DFT results

PET-OMat-S (machine-learned potential) run on GeBi2Te4 (R-3m) (remark: doubtful: it includes the strain energy of another functional's geometry) finished: ΔEf = -0.18 eV per atom; vs expt.: formation enthalpy = -114 kJ/mol, or -0.169 eV/atom